First-principles data

| Formula | System | Theory | Remark | Log10 of the equilibrium fractional coverage by the intact molecule, ignoring reactions (250 °C) |
|---|---|---|---|---|
| methylated a-SiO<sub>2</sub> (SiOCH model) with 2.8 Si-CH<sub>3</sub> and 1.4 OH per nm² | RuO4 adsorbed on a full inhibitor layer of methanesulfonic acid (bound by MeSO3H + OH* → CH3SO3* + H2O; 0.7 per nm²), cell footprint 1.45 nm², gas pressure set to 10 Pa | transition-state theory on r2SCAN+rVV10 | not checked against measurements; one patch of a glass that a learned potential made; the slab may have a lower form; with estimated vibrations | -7.6 |